First-principles data

We ran OFR2 on WN (space group P6₃mc, #186) and found that its theoretical VBM–CBM gap is 0.00 eV.
We ran DFT (r2SCAN) on Ti₃N₂O₃ (space group Cmcm, #63) and found that its static k value is 39.5.
We ran DFT (r2SCAN) on Sc₃Ir₃Co₃Al₂In (space group Imm2, #44) and found that its ρ_calc is 9.998 g/cc, its mean NN distance is 2.624 Å, its unit cell dimension a is 4.356 Å, its b lattice parameter is 13.06 Å, its c-axis lattice parameter is 6.173 Å and its average distance from Al to its 8 nearest neighbors is 2.637 Å.
When CaMgSe2 (space group Cmcm) is calculated with SevenNet-0+D3(BJ) (machine-learned potential), the E_f is -1.61 eV atom⁻¹.